Calculated properties

Ga7AlAs8 (F-43m), interstitial Pd, an ordered alloy
functional: r2SCAN
distance between Pd and its nearest neighbor Ga in the 0 charge state: 2.44 angstrom